| formula | case | functional | remark | result |
|---|---|---|---|---|
| Ti-doped t-HfO2 (P42/nmc, 6.25% Ti on cation sites) | coherent with the (111) plane of the polar phase at 0% biaxial strain, in its own most stable orientation, one SQS supercell (Hf30Ti2O64) | r²SCAN+rVV10 | this method missed its lab check; the tetragonal cell is distorted, and is tetragonal only on average; functionals disagree widely | direction-averaged clamped-strain static permittivity 207.1; static permittivity normal to the film at fixed strain, with its fourfold axis at about 55° to the film's normal 41.5; lowest principal static dielectric constant at constant strain 17.7; intermediate principal component of the static permittivity tensor (clamped) 49.3; maximum principal value of the clamped static dielectric tensor (constant strain) 554.2 |
| Ti-site-substituted CaTiO3 in the perovskite structure (4 Zr per 8 f.u.) | single quasirandom supercell, lattice fixed at its zero-stress parameters, P1 symmetry, a ≤ b ≤ c in pseudocubic notation, single-domain state at 0 K | r²SCAN+rVV10 with PBEsol's Born charges and ε∞ | this method missed its lab check; the cell is polar, so this may be a frozen ferroelectric's response; r2SCAN+rVV10 overestimates undoped CaTiO3's permittivity | average total (electronic + ionic) dielectric constant 52.3; total (electronic + ionic) dielectric constant along a 66.8; εb(0) 46.7; static dielectric constant along c 43.4 |
| Hf0.5Zr0.5O2 (polar orthorhombic, No. 29) doped with In and Ta on 6.25% and 6.25% of the cation sites respectively | zero external stress, random alloy modelled by one Hf14Zr14In2Ta2O64 SQS | r²SCAN+rVV10 | - | direction-averaged clamped-strain static permittivity 23.1; static relative permittivity εr along the long axis a at constant strain 20.2; static relative permittivity εr along the b axis at constant strain 25.0; εcc(0) at fixed strain, c being the polar axis 24.0 |
| polar orthorhombic (Pca21) HfO2 with Sr on 9.38% of the cation sites and compensating vacancies on 4.69% of the O sites | zero external stress, random alloy modelled by one Hf29Sr3O61 SQS | HSE06 | the polar phase is strongly distorted | direction-averaged clamped-strain static permittivity 35.1; static relative permittivity εr along the long axis a at constant strain 23.8; static relative permittivity εr along the b axis at constant strain 32.8; εcc(0) at fixed strain, c being the polar axis 48.7 |
| tetragonal P42/nmc phase of ZrO2 with Ca on 3.12% of the cation sublattice, 1.56% of O sites vacant for charge compensation and a further 1.56% vacant without compensation | zero external stress, random alloy modelled by one Zr31CaO62 SQS | HSE06 | the same calculation in r2SCAN+rVV10 missed its lab check | direction-averaged clamped-strain static permittivity 50.5; lowest principal static dielectric constant at constant strain 20.6; intermediate principal component of the static permittivity tensor (clamped) 62.8; maximum principal value of the clamped static dielectric tensor (constant strain) 67.9 |
| Sc-doped, O-deficient tetragonal HfO2 (P42/nmc) with Sc on 12.5% of cation sites and compensating vacancies on 3.12% of O sites | coherent with the (001) plane of the polar phase at -2% biaxial strain, in its own most stable orientation, one SQS supercell (Hf28Sc4O62) | r2SCAN | the same calculation in r2SCAN+rVV10 missed its lab check; the tetragonal cell is distorted, and is tetragonal only on average | direction-averaged clamped-strain static permittivity 37.8; static relative permittivity perpendicular to the film (constant strain, fourfold axis normal to the film) 19.6; lowest principal static dielectric constant at constant strain 19.5; intermediate principal component of the static permittivity tensor (clamped) 41.5; maximum principal value of the clamped static dielectric tensor (constant strain) 52.5 |
| polar orthorhombic (Pca21) Hf0.5Zr0.5O2 with Mg on 6.25% of the cation sites and compensating vacancies on 3.12% of the O sites | (001) film at 0% biaxial strain, one quasi-random Hf15Zr15Mg2O62 cell | PBEsol | not checked against measurements | direction-averaged clamped-strain static permittivity 24.5; εzz^S (static, z along the film normal) 26.9; mean high-frequency relative permittivity 5.16; static relative permittivity εr along the long axis a at constant strain 20.9; static relative permittivity εr along the b axis at constant strain 25.5; εcc(0) at fixed strain, c being the polar axis 26.9 |
| Ti-substituted CaTiO3 perovskite (1 Ti replacing Ca, 1 Ca vacancy, 8-f.u. cell) | lowest arrangement found, stress-free, space group Pmm2, pseudocubic axes a ≤ b ≤ c, single domain at 0 K and fixed strain | PBEsol | the same calculation in r2SCAN+rVV10 missed its lab check; a very soft mode makes the permittivity uncertain along one axis; the cell is polar, so this may be a frozen ferroelectric's response; r2SCAN+rVV10 overestimates undoped CaTiO3's permittivity | average total (electronic + ionic) dielectric constant 115; total (electronic + ionic) dielectric constant along a 196; εb(0) 118; static dielectric constant along c 29.9 |
| polar orthorhombic (Pca21) HfO2 with N on 3.12% of the anion sites and F on 3.12% of the anion sites | stress-free, Hf32O60N2F2 cell | r²SCAN+rVV10 | - | direction-averaged clamped-strain static permittivity 20.7; static relative permittivity εr along the long axis a at constant strain 18.7; static relative permittivity εr along the b axis at constant strain 21.7; εcc(0) at fixed strain, c being the polar axis 21.7 |
| anatase polymorph of TiO2 with substitution of 1 Ti by Al and 1 O by Cl in every 16 formula units | lowest-energy configuration found, relaxed to zero stress, space group P1, parent anatase axes with a ≤ b, single domain at 0 K and constant strain | PBEsol | the same calculation in r2SCAN+rVV10 missed its lab check; the cell is polar, so this may be a frozen ferroelectric's response | average total (electronic + ionic) dielectric constant 53.5; total (electronic + ionic) dielectric constant along a 51.4; εb(0) 79.5; static dielectric constant along c 29.5 |
| tetragonal (P42/nmc) Hf0.5Zr0.5O2 with Cr on 18.8% of the cation sites and compensating vacancies on 4.69% of the O sites | stress-free, one quasi-random Hf13Zr13Cr6O61 cell | r²SCAN+rVV10 | this method missed its lab check; the tetragonal cell is distorted, and is tetragonal only on average | direction-averaged clamped-strain static permittivity 26.3; lowest principal static dielectric constant at constant strain 20.7; intermediate principal component of the static permittivity tensor (clamped) 26.0; maximum principal value of the clamped static dielectric tensor (constant strain) 32.3 |
| polar orthorhombic (Pca21) Hf0.5Zr0.5O2 with Ga on 6.25% of the cation sites and compensating vacancies on 1.56% of the O sites | (111) thin film under +2% biaxial strain, one quasirandom Hf15Zr15Ga2O63 supercell | LDA | not checked against measurements | direction-averaged clamped-strain static permittivity 25.8; εzz^S (static, z along the film normal) 26.1; mean high-frequency relative permittivity 5.25; static relative permittivity εr along the long axis a at constant strain 20.9; static relative permittivity εr along the b axis at constant strain 27.4; εcc(0) at fixed strain, c being the polar axis 29.1 |
| rutile-phase TiO2 containing 2 Al in place of Ti and 1 vacant O site per 8 formula units | energetically most favorable arrangement found, (001) epilayer strained to match RuO2, Cm space group, axes of the rutile parent cell with a ≤ b, single-domain fixed-cell response at 0 K | PBEsol | the same calculation in r2SCAN+rVV10 missed its lab check; undoped rutile TiO2 comes out much too soft | average total (electronic + ionic) dielectric constant 45.0; static k value in the film thickness direction 72.2; total (electronic + ionic) dielectric constant along a 31.4; εb(0) 31.4; static dielectric constant along c 72.3 |
| tetragonal (P42/nmc) HfO2 co-doped with 12.5 at.% Sc and 12.5 at.% Nb (cation basis) | zero external stress, random alloy modelled by one Hf24Sc4Nb4O64 SQS | HSE06 | the same calculation in r2SCAN+rVV10 missed its lab check; the tetragonal cell is distorted, and is tetragonal only on average | direction-averaged clamped-strain static permittivity 48.8; lowest principal static dielectric constant at constant strain 17.9; intermediate principal component of the static permittivity tensor (clamped) 59.0; maximum principal value of the clamped static dielectric tensor (constant strain) 69.6 |
| Ga/Nb co-substituted ZrO2 (monoclinic, P21/c) with cation fractions of 3.12% and 3.12%, respectively | zero external stress, random alloy modelled by one Zr30GaNbO64 SQS | r2SCAN | - | direction-averaged clamped-strain static permittivity 20.6; lowest principal static dielectric constant at constant strain 17.0; intermediate principal component of the static permittivity tensor (clamped) 21.5; maximum principal value of the clamped static dielectric tensor (constant strain) 23.3 |
| P42/nmc Hf0.5Zr0.5O2 containing 6.25 cation% La, 3.12 cation% Ge and compensating vacancies on 1.56% of O sites | zero external stress, random alloy modelled by one Zr15Hf14La2GeO63 SQS | PBEsol | the same calculation in r2SCAN+rVV10 missed its lab check | direction-averaged clamped-strain static permittivity 40.7; lowest principal static dielectric constant at constant strain 23.6; intermediate principal component of the static permittivity tensor (clamped) 45.7; maximum principal value of the clamped static dielectric tensor (constant strain) 52.8 |